DFT results

- Cu₃AgGe₂S₆ in P1, No. 1: r²SCAN energy of formation -0.38 eV per atom